Computed values

Al(CH3)2Cl* + CuCl* → Al(CH3)2Cl2* + Cu* over Al/Cu-terminated η2-CuAl(001), axes labelled so that b < c < a / rev-vdW-DF2 (remark: this method puts whole depositions too far uphill) / reaction energy (each species adsorbed separately): 0.41 eV
gaseous SeCl(OSiMe3), name: chloro(trimethylsiloxo)selenium / ωB97M-V without VV10//ωB97X-D3(BJ) / dipole moment: 2.12 D
Si(111), with one OH on each top Si atom, band of the symmetric Si-C stretch of CH3 bonded to Si (mixed with the symmetric Si-O stretch of O bonded to two Si; one mode per cell) at the reacting site after the step O-H* + SiMe3(NMe2) → O-SiMe3* + HNMe2, 1.2 nm² cell / r²SCAN+rVV10 (remark: an idealized termination; the product may have lower forms) / harmonic wavenumber: 653 cm-1 / harmonic wavenumber with D in place of H: 577 cm-1
gallium(III) antimonide [F-43m, no. 216], tellurium on the antimony sublattice at the Sb-core 30° Shockley partial dislocation, Burgers vector 1/6⟨112⟩, line along ⟨110⟩, glide plane (111), core structure: glide set, with its core atoms paired along the line, one defect per 17.3 Å of line / HSE06 on r²SCAN geometries (remark: not checked against measurements; an electronic state is unsure) / most stable charge state (at the core, Fermi level at mid-gap): -1 e / most stable charge state (in the bulk, Fermi level at mid-gap): 1 e
surface reaction Si2H6* + Br* → SiH3SiH2* + HBr* on an Mo/Si-terminated tetragonal MoSi2(110) slab / RPBE//rev-vdW-DF2 (remark: an adsorbate has partly split) / activation barrier from the separately adsorbed reactants: 1.16 eV
protonolysis reaction SiH3N(CH3)2(g) + CH3CH(CH3)OH(g) → SiH3OCH(CH3)2(g) + HN(CH3)2(g) / transition-state theory with Eckart tunneling on PW6B95-D3(BJ)//ωB97X-D3(BJ) (remark: the same calculation in ωB97M-V missed its lab check on rates) / log10 of the rate constant in cm³ molecule⁻¹ s⁻¹ (100 °C, high-pressure limit): -23.6 / log10 of the rate constant in cm³ molecule⁻¹ s⁻¹ (200 °C, high-pressure limit): -22.1 / log10 of the rate constant in cm³ molecule⁻¹ s⁻¹ (300 °C, high-pressure limit): -21.0 / log10 of the rate constant in cm³ molecule⁻¹ s⁻¹ (400 °C, high-pressure limit): -20.2
reaction Rh(EtCp)(chd)* + H* → Rh(chd)* + EtCpH* on Rh(211), EtCpH: 1-ethylcyclopentadiene, chd: 1,3-cyclohexadiene / harmonic transition-state theory on r²SCAN+rVV10//rev-vdW-DF2 (remark: the same calculation in rev-vdW-DF2 missed its lab check on barriers; an adsorbate's ring lies on the surface, and has nearly left its metal; the path may rise further; only an estimate, as no saddle converged; the slab's lower magnetic state isn't used) / log10 of the forward rate constant in s⁻¹ (200 °C, per site at unit coverages): -18.5 / log10 of the forward rate constant in s⁻¹ (300 °C, per site at unit coverages): -12.9 / log10 of the forward rate constant in s⁻¹ (400 °C, per site at unit coverages): -8.9
amorphous SiO2 with 4.1 OH/nm², band of the antisymmetric deformation of CH3 bonded to O (2 modes per cell) at the reacting site after the step O-H* + SiMe3(OMe) → O-SiMe2(OMe)* + CH4, lateral cell size 1.5 nm² / PBEsol (remark: such values missed their lab check in r2SCAN+rVV10; one small patch, and a learned potential made the glass; the product may have lower forms) / harmonic wavenumber (intensity-weighted mean): 1424 cm-1